Simulation summary

| Formula | Space group | Case | Functional | Remark | Isotropic ⁹¹Zr hyperfine coupling a [MHz] |
|---|---|---|---|---|---|
| ZrSiO4 | I4_1/amd, tetragonal | N_O defect, charge +3, spin 1, about C1 symmetry, nucleus: Zr with 8 O at 2.02 to 2.71 Å, 3.68 Å from the atom with the most spin | HSE06 | this charge is never the stable one; a lower, rearranged state exists; the isotropic part is numerically unsure by about 3 MHz; the isotropic part lacks core polarization | -1.05 |